Simulation summary

We ran PBEsol on r2SCAN geometries on vanadium diffusing interstitially in Ti2CN (I4_1/amd, tetragonal) (alloy with ordered site occupancies) (remark: not checked against measurements) and found that its Em along [100] is 0.72 eV, its 3D migration barrier is 1.01 eV and its transition-state solution energy of V, highest saddle, vs. elemental bulk V is 7.98 eV.
We ran DD-r2SCAN on a complex of Ga-site Mg and Ga-site Zn (Mg_Ga–Zn_Ga) in beta-Ga2O3 (most favourable atomic arrangement for each defect charge) (remark: not checked against measurements) and found that its trace of the relaxation volume tensor for q = -1, EF at the VBM is 6.7 Å³ and its Ω_rel for q = -1 with EF at the conduction-band minimum is -0.5 Å³.
We ran r2SCAN-D4/SMD//B3LYP-D4 with no outer waters on the binding of C10H12N2O8⁴⁻ to [Co(H2O)6]³⁺ in water to give [Co(C10H12N2O8)]⁻ and 6 H2O (ligand, in any protonation state: ethylenediaminetetraacetate) (remark: the same calculation in ωB97M-V/SMD missed its lab check; the method's mean absolute error on like measurements is 10.1 log units) and found that its log10 of the stability constant at 25 °C is 90.0.
When a complex of H at an interstitial site and H at an interstitial site (H_i–H_i) in c-BN (charge +1, spin 1/2, about C3v symmetry, nucleus: N with 4 B at 1.51 to 1.57 Å, 3.07 Å from the atom with the most spin, mean of 3 alike) is calculated with DFT-HSE06 (remark: this charge is never the stable one; the sign means little, as η is near 1), the ¹⁴N quadrupole coupling constant e²qQ/h is 0.11 MHz and the electric field gradient asymmetry parameter is 0.96.
We ran r2SCAN+rVV10 on a surface Ta atom (bonded to 5 N, and to O of the adsorbate; 0.7 Å below the adsorbate-free surface's top heavy atom; one of 2 alike) beside intact adsorbed W(CO)6 on adsorbate-free cubic-phase TaN(100) with structural distortion (areal coverage of 0.65 per square nanometer) (remark: the thin slab distorts; the surface is metastable, as it has a lower form; a lower magnetic state wasn't used) and found that its shortest Ta-N bond distance is 2.14 Å, its longest Ta–N bond is 2.30 Å and its length of the Ta-O bond to the adsorbed species is 2.28 Å.
When an O atom (bonded to 1 In and 3 Zn; to 1 In and 2 Zn without the defect; 2.77 Å from the defect) at an O vacancy holding one H (charge +1; as H on metal; the missing O was bonded to 1 In and 3 Zn; nearest metals Zn at 1.8 Å, Zn at 2.0 Å, In at 2.4 Å, Zn at 2.5 Å and Zn at 3.0 Å) in amorphous In-Zn oxide (In:Zn = 1:3) is calculated with DFT-r2SCAN (remark: not checked against measurements; a learned potential made the glass; without the cell's charged background, about 0.2 eV higher per unit of positive charge; with the core hole its sign may differ), the initial-state contribution to the O 1s binding energy shift from the average over O atoms in the defect-free film is -0.33 eV and the change in the atom's initial-state O 1s binding energy on introducing the defect is 0.28 eV.
We ran r2SCAN+rVV10 on the W(111)/w-Al0.86B0.14N(0001)/W(111) capacitor in short circuit (8 cation planes thick, ordered alloy with zigzag chains of the rarer cation, bcc W strained to fit the film, abrupt single-domain model, at the interface that the polarization points away from) (remark: not checked against measurements) and found that its distance between the film's outermost cation plane and the first electrode plane is 2.24 Å, its buckling of the first electrode layer is 0.21 Å, its area-normalized Bader charge of the adjacent half-electrode is 3.96 e/nm², its Bader atomic charge averaged over the film's outermost N atoms is -2.15 e and its furthest extent of the film's nitrogen beyond its last cation layer towards the electrode is 0.72 Å.
When a complex of N-site As and N-site P (As_N–P_N) in hexagonal GaN (charge 0, C1 symmetry, local vibrational mode: the highest of 3, mainly a stretch of Ga-P, in a phonon gap) is calculated with PBEsol at r2SCAN's lattice (remark: its lab check passed, but had no case like this), the ω_harm is 479 cm⁻¹.
We ran DFT-HSE06 on a complex of Hf-site Al and O-site F (Al_Hf–F_O) in o-HfO2 (Pca2_1, orthorhombic) (charge +1, spin 1/2, on the O site with 3 Hf at a mean 2.10 Å, about C1 symmetry, nucleus: F with 2 Hf at 2.10 to 2.24 Å and 1 Al at 2.32 Å, part of the defect, 2.92 Å from the atom with the most spin) (remark: a lower, rearranged state exists; the electron may be partly the host's own; in a test radical the isotropic part was over 25% off the all-electron value) and found that its ¹⁹F isotropic hyperfine interaction A_iso is -8.50 MHz and its anisotropic hf coupling A_aniso of ¹⁹F (A∥ = A_iso + 2A_aniso) is 1.72 MHz.
When a single rhodium atom on the (111) face of silver is calculated with RPBE (remark: the same calculation in r2SCAN+rVV10 missed its lab check on barriers), the adatom migration barrier for hopping in the most favourable direction is 0.032 eV.
When a shorted capacitor of polar (Pca21) Hf0.5Zr0.5O2 (111) between Pt(111) electrodes (8 cation planes thick, ordered alloy, fcc Pt strained to fit the film, abrupt single-domain model, polarization counted from cubic fluorite) is calculated with RPBE on r2SCAN+rVV10 geometries (remark: the same calculation in HSE06 missed its lab check; an electrode reconstructed), the electron Schottky barrier height with polarization pointing away from the interface is 2.18 eV, the electron barrier Φe at the interface with positive bound polarization charge is 2.16 eV, the hole barrier height for polarization directed away from the interface is 1.96 eV and the Schottky barrier for holes ΦBp (P toward the contact) is 1.98 eV.
When a complex of a substitutional In impurity and Cr at an interstitial site (In_Si–Cr_i) in diamond cubic Si (charge +1, spin 2, about Cs symmetry, nucleus: Cr with 9 Si at 2.52 to 2.85 Å and 1 In at 2.61 Å, part of the defect and with the most spin) is calculated with r2SCAN on HSE06 geometries, the spin-up minus spin-down electron count in the atom's Voronoi cell is 3.598 electrons.
When Al-site Ta (Ta_Al) in wurtzite AlN (charge 0, spin 1, about C3v symmetry, nucleus: N with 3 Al at 1.86 to 1.89 Å and 1 Ta at 2.04 Å, 2.04 Å from the atom with the most spin, mean of 3 alike) is calculated with PBEsol on HSE06 geometries, the a_iso(¹⁴N) is -1.17 MHz, the axial part b of the ¹⁴N hyperfine interaction (A∥ = a_iso + 2b) is 1.29 MHz, the ¹⁴N quadrupole coupling constant e²qQ/h is 0.47 MHz and the spin-up minus spin-down electron count in the atom's Voronoi cell is 0.088 electrons.
We ran r2SCAN+rVV10 on the etch step (*N)(*O)2Si(OH) + H2O(g) + H2O(g) → (*O)2Si(OH)2 + *NH + H2O(g) (H2O breaking the Si-N back bond, with a second H2O as the proton's relay) on a-Si2N2O slab carrying 1.7 NH2, 3.4 OH and 3.4 NH per nm² of surface (reaction site: Si, initial bonds to O: 1.62, 1.63 and 1.63 Å, to N: 1.71 Å, bond broken: 1.71 Å, cell area: 1.18 nm²) (remark: one patch of a glass that a learned potential made; one site of one small amorphous model; the surface is metastable, as it has a lower form) and found that its TS Hirshfeld charge (reacting Si atom) is 0.54 e.
When an O atom (bonded to 1 In and 2 Ga at 1.88 to 2.15 Å) in amorphous In-Ga-Zn-O (In:Ga:Zn = 1:2:1) (pristine structure from quench run 7) is calculated with HSE06 on r2SCAN geometries (remark: such values missed their lab check; a learned potential made the glass; the sign means little, as η is near 1), the C_Q(¹⁷O) is 3.79 MHz.
We ran r2SCAN on HSE06 geometries on a complex of C-site B and C-site B (B_C–B_C) in zinc-blende SiC (3C polytype, charge -1, spin 1/2, about C2v symmetry, nucleus: Si with 3 C at 1.89 to 1.90 Å and 1 B at 1.92 Å, 1.92 Å from the atom with the most spin, mean of 4 alike) and found that its spin-up minus spin-down electron count in the atom's Voronoi cell is 0.000 electrons.